compound, symmetry, functional, remark, result
BaCaZn2, Pmc21, DFT (r2SCAN), -, average Bader charge of Ba 1.06 e; average Bader charge of Ca 1.26 e; average Bader charge of Zn -1.16 e
BaPtH6, R-3m, DFT (r2SCAN), -, calculated SOC-corrected minimum direct gap 3.52 eV
Y8BTe3Se3, "R-3m, rhombohedral", r²SCAN+rVV10, -, width of the photon-energy range with hyperbolic dispersion 0.00 eV; mean imaginary part of the interband dielectric function from 800 to 2500 nm 15
Li4FeIrO6, "C2, monoclinic", hybrid DFT (HSE06), -, calculated minimum direct energy gap 1.54 eV
BaAg2Hg2O4, P4/nbm, hybrid DFT (HSE06), -, calculated minimum direct energy gap 2.46 eV; calculated E_g (with SOC) 1.96 eV; calculated SOC-corrected minimum direct gap 2.37 eV
La2CoIr3As4, "P-4m2, tetragonal", DFT (r2SCAN), "metallic, and in good metals electrons carry most of the heat", Pugh's ratio B/G 2.53; speed of longitudinal sound waves 4.52 km/s; transverse acoustic velocity 2.30 km/s; Debye sound velocity v_D 2.58 km/s; Debye temperature (Θ_D) 290 K; theoretical minimum κ_L 0.72 W/m-K
Na2CdGeS4, "I-4, tetragonal", r²SCAN+rVV10, -, basal-plane hole effective mass 1.6 m₀; hole effective mass along the c axis 0.91 m₀
UGa2, "P6/mmm, hexagonal", DFT (r2SCAN), -, principal EFG component V_zz at the Ga site -0.96 ×10²¹ V/m²; Ga quadrupolar asymmetry parameter η_Q 0.15; size of the Ga NMR quadrupolar coupling C_Q 3.99 MHz; highest ν_NQR(Ga) 2.00 MHz